Simulation summary

formula & system & functional & remark & solute-induced increase in specific grain boundary resistance [fΩ m²] & RA [fΩ m²] & mean electron reflectance [%] & Landauer G/A [×10¹⁵ S/m²] \\
\hline
silicon at a Σ5 (001) twist boundary in body-centered cubic tungsten & substitutional (W replaced), solute loading 1.0 atoms per nm² & PBEsol+SOC + Landauer transport & the same calculation in r2SCAN missed its lab check on pure metals' clean boundaries; may not be converged & -0.23 & 2.02 & 62.2 & 0.3084 \\